Simulation summary

r²SCAN run on Sc6GeSe5 [No. 12] finished: average interband ε₂ between 800 and 2500 nm = 7.6
r²SCAN run on ScIr3Al2 [P4/mmm] finished: average interband ε₂ between 800 and 2500 nm = 31
r²SCAN run on Ag5Au6Ga [Cmmm] finished: average interband ε₂ between 800 and 2500 nm = 36
r²SCAN run on Zr6AgTe2 [No. 189] finished: average interband ε₂ between 800 and 2500 nm = 41
r²SCAN run on Y3RhPt2InGe2 [No. 38] finished: average interband ε₂ between 800 and 2500 nm = 19
r²SCAN run on Y3MgRhIr2Sn2 [No. 38] finished: average interband ε₂ between 800 and 2500 nm = 39
r²SCAN run on NbRh2Au [No. 123] finished: average interband ε₂ between 800 and 2500 nm = 37
r²SCAN run on MgV4AlC2 [P-6m2] finished: average interband ε₂ between 800 and 2500 nm = 35